Computed values

According to HISS, an O vacancy near the interface of amorphous Al₂O₃ on cubic bixbyite In₂O₃(001) (4.8 Å into the bixbyite In2O3 from interface 2, at a site bonded to 4 In) (remark: one site in one model; not converged with the cell's size; the same calculation in HSE06 missed its lab check) has a +2/+1 ionization level above the VBM of bixbyite In₂O₃ of 3.05 eV and a +1/0 ionization level above the VBM of bixbyite In₂O₃ of 3.09 eV.